Calculated properties

Li4Ca3Ge2N6 [C2/m] | DFT (r2SCAN) | density 3.56 g/cm³ | energy above competing phases -35 meV/atom | cohesive energy 4.09 eV/atom